HSE run on Mg10GdY (C2/m) finished: formation energy from the elements = -0.1 eV/atom
r²SCAN run on Na2GaF5 (P4/mmm) finished: D_calc = 3.060 g cm⁻³, mean distance to the closest neighbouring atom = 2.073 Å, a = 5.528 Å, cell parameter along the c axis = 3.741 Å, mean Na-site bond distance (CN = 10) = 2.719 Å
HSE run on Cd6S5Se (P-3m1) finished: average volume per atom = 21 A^3/atom
HISS run on BiSb3S6 (Cm), under 0.5 GPa finished: calculated direct gap Eg,dir = 1.203 eV
r²SCAN run on CsBe2Cl5 (C2) finished: ε(0) = 5
r²SCAN run on hexagonal Pd2Ge (P-62m), +3% biaxial strain in the (0001) plane finished: softest optical mode frequency at q = 0 (negative if unstable) = 56.32 1/cm
r²SCAN run on Li2ZnSiS4 (Pmn21) (remark: without LO-TO splitting) finished: maximum zone-center phonon frequency (no LO-TO splitting) = 541 1/cm
HSEsol run on BaMnAs (P4/nmm) (remark: doubtful: it relaxed to a cell whose proportions differ from the given one's by over 8%) finished: softest optical mode frequency at q = 0 (negative if unstable) = 58.61 1/cm